Computed values

Ge(111), with one H on each top Ge atom, etch step (*Ge)2GeI2 + I2(g) → (*Ge)GeI3 + *GeI (I2 breaking the Ge-Ge back bond; once the site has reacted with 1 HI), 1.25 nm² cell
functional: r2SCAN+rVV10
change in zero-point energy on adsorption, before reaction: 0.01 eV

otherwise H-covered GaN(0001), reaction H2O(g) + Cl* → OH* + HCl(g) (exchange with a surface group; the molecule's H atom bonds to the surface group's Cl atom, and the rest of the molecule stays on the surface) at a surface Ga atom, H on three top atoms in four, a neighbouring Ga bears H, 1.05 nm² cell
functional: r2SCAN+rVV10
zero-point vibrational contribution to ΔE_ads in the pre-reaction state: 0.11 eV
change in zero-point energy from the separated reactants to the separated products: -0.07 eV